formula  system  functional  remark  result
aqueous [Ge(HO2)3(OH)3]²⁻ ion  octahedral, singlet, ligand bound by 3 O, protonated at O ×3; ligand, in any protonation state: peroxide  B3LYP-D4/C-PCM with no outer waters  -  shortest germanium–ligand oxygen bond distance 1.926 Å; longest bond length from Ge to the ligand's O 1.979 Å; shortest bond distance r(Ge–OH) 1.876 Å; longest Ge–O(hydroxide) bond length 1.897 Å
dissociative electron attachment to gas-phase MoSF yielding MoF⁻ + S  -  CCSD(T)//ωB97X-D3(BJ)  not checked against measurements; some of this molecule's thresholds have a large triples correction; a ground state's spin is unsure  thermodynamic energy threshold E_thr at 0 K 3.73 eV
(100) 180° DW in polar Pca21-phase ZrO2  wall preserving the tetragonal pattern but offsetting the polar layers by half a cell, Δa/a = +1.5% and Δb/b = 0% at right angles to the polar axis  r2SCAN+rVV10  not checked against measurements  domain-wall energy 331.6 mJ/m²; polarisation change across the wall, with oxygen remaining in its cation tetrahedron 101.4 μC cm⁻²; normal expansion at the domain wall, δ_⊥ 20 pm
zinc-blende Ge0.5Si0.5  K atom occupying a Ge lattice site (K(Ge)), best-case growth conditions for incorporation, μ_K = -0.58 eV and μ_Ge = 0 eV with the elemental standard states as zero  r2SCAN with HSE06 band edges + a hydrogenic model with r2SCAN's band mass  not converged with the cell's size; not checked against measurements  charge-state 0 formation energy (E_F at the VB maximum) 5.85 eV